Simulation summary

According to r2SCAN, α-LiBi has an elastic constant (C11) of 82.6 GPa, an elastic constant (C12) of 28.4 GPa, an elastic constant (C13) of 21.2 GPa, an elastic constant (C33) of 47.3 GPa, an elastic constant (C44) of 6.2 GPa and an elastic constant (C66) of 5.2 GPa. At the r2SCAN level, CrPt₂Sn₄ (#166) shows a reflectance (450 nm) of 58 %, a reflectance (550 nm) of 55 %, a reflectance (633 nm) of 53 % and a reflectance (650 nm) of 53 %. According to r²SCAN+rVV10, ordered VSe₀.₅S₁.₅ (#6) has a resistivity times mean free path along worst axis of 298 ×10⁻¹⁶ Ω m² and a spin polarisation of current of -31 %. At the r²SCAN+U+rVV10 level, RbBiCo2Cl8 (R-3) shows an electron mass (in the ab plane) of 9.0 m_e.